AlGa5InAs7 [R3m, no. 160] | DFT-r2SCAN | heat of formation -0.46 eV atom⁻¹
WRb3S4 [I-43m, no. 217] | PET-MAD-S 1.6 (machine-learned potential) | isotropic shear modulus μ (Hill approximation) 7.69 GPa | modulus of elasticity (Hill average) 19.50 GPa | elastic modulus C11 42.93 GPa | elastic modulus C12 -0.49 GPa | elastic modulus C44 3.16 GPa | max. Γ phonon freq. (computed cell) 421.3 1/cm
AgCd3Nb3Ta3 [Amm2, no. 38] | PET-MAD-S 1.6 (machine-learned potential) | transverse wave speed cT in a polycrystalline solid 2.112 km/s | ΘD (elastic) 265.7 K
HfZr2RuN4 [P-6m2] | r2SCAN+SOC | electronic DOS in a window of about ±0.2 eV centered on the Fermi energy 0.459 states/eV per atom
AlAg2Sc3 [P-3m1, no. 164] | DFT-r2SCAN | heat of formation -0.36 eV atom⁻¹
CuPd2Zr [I4/mmm, no. 139] | r2SCAN+SOC | volume 15.5 Å^3/atom
AgNi2VS4 [P-42m] | OFR2 | magnetic moment 0.24 Bohr magnetons per atom
Hf2Hg3Cs2S8 [P-1, no. 2] | DFT-PBEsol | heat of formation -0.95 eV atom⁻¹
PbSnCu4S6 [Cm, no. 8] | DFT-r2SCAN | lowest q = 0 optical phonon frequency ν_opt (minus sign if imaginary) 49.96 1/cm
Pt8Mn [I4/mmm, no. 139], [100], [001] shear strain component = +2.25% | DFT-r2SCAN | average distance from each atom to its closest neighbor 2.732 Å | smallest first-neighbour distance of platinum 2.723 Å | longest Pt bond length in the first coordination shell 2.854 Å
MgCa2PAs [Cmc2_1, no. 36] | DFT-PBEsol (remark: without LO-TO splitting) | top zone-centre optical mode 351 1/cm
Bi2AsSe [C2/m, no. 12] | HSE12 | theoretical bandgap 0.00 eV
Ga3InP2As2 [R3m, no. 160], [0001], [1-100] shear strain component = +2.25% | DFT-PBEsol | energy difference ΔE with respect to the unstrained lattice 1.296 meV/atom | shear stress σs 0.819 GPa
PbRhTiLi [F-43m, no. 216] | DFT-PBEsol | heat of formation -0.43 eV atom⁻¹
GaSbNP [P3m1, no. 156] | DFT (LDA) | volume 18.5 Å^3/atom
GaYLi2Te4 [I-4, no. 82] | DFT-r2SCAN | static εr 8.3